First-principles data

formula; symmetry; case; theory; remark; result
β-gallium oxide; C2/m, monoclinic; pair made of Mg at the Ga position and In at the Ga position (Mg_Ga–In_Ga), net charge 0, electron spin 1/2, host Ga sites with 6 bonds to O averaging 2.00 Å and 6 averaging 2.00 Å, symmetry close to C1; HSE06 hybrid DFT; -; "N↑ − N↓ summed over all Ga atoms -0.01 electrons; N↑ − N↓ summed over all In atoms 0.00 electrons; N↑ − N↓ summed over all Mg atoms 0.00 electrons; N↑ − N↓ summed over all O atoms 1.02 electrons"
wurtzite gallium nitride; -; Rh interstitial defect (Rh_i), Q = +2, S = 1/2, point group ~Cs; r2SCAN on HSE06 geometries; -; "N↑ − N↓ summed over all Ga atoms 0.05 electrons; N↑ − N↓ summed over all N atoms 0.30 electrons; N↑ − N↓ summed over all Rh atoms 0.65 electrons"
IGZO (InGaZnO4); P2/m, monoclinic; W at the In position (W_In), Ga and Zn ordered in rows, charge +2, spin 1/2, on the In site with 6 O at a mean 2.19 Å, about Ci symmetry; PBEsol on HSE06 geometries; sensitive to the k-mesh; "N↑ − N↓ summed over all Ga atoms 0.01 electrons; N↑ − N↓ summed over all In atoms 0.07 electrons; N↑ − N↓ summed over all O atoms 0.26 electrons; N↑ − N↓ summed over all W atoms 0.65 electrons; N↑ − N↓ summed over all Zn atoms 0.01 electrons"
zinc-blende gallium phosphide; -; Mn at the Ga position (Mn_Ga), charge state 0, S = 2, approximately C_3v symmetry; HSE06 hybrid DFT; -; "N↑ − N↓ summed over all Ga atoms 0.10 electrons; N↑ − N↓ summed over all Mn atoms 4.44 electrons; N↑ − N↓ summed over all P atoms -0.54 electrons"